Computed values

With RPBE//r2SCAN+rVV10, we obtain for the removal of one surface atom as SiCl(g) on initially bare Si(100), with buckled dimers (p(2×2)), after adsorbing 3.4 Cl per nm² (1.18 nm² cell) (remark: not checked against measurements; an upper bound) a removal energy at the easiest site found, with any ligands taken from the surface of 4.95 eV.